Task: estimate the r²SCAN+rVV10 result for monoclinic C$_{6}$H$_{6}$Br$_{2}$Cl$_{2}$CuN$_{4}$ (No. 15).
Answer: energy separation to the next valence band of the same spin 0.00 eV

Task: estimate the r²SCAN result for tetragonal CoFeGa (No. 107) (remark: metallic, and in good metals electrons carry most of the heat).
Answer: B/G 2.22, speed of sound (longitudinal) 5.48 km s⁻¹, S-wave velocity V$_{S}$ 2.91 km s⁻¹, Debye-averaged speed of sound 3.25 km s⁻¹, characteristic Debye temperature Θ 421 K and minimum lattice thermal conductivity 1.2 W/m-K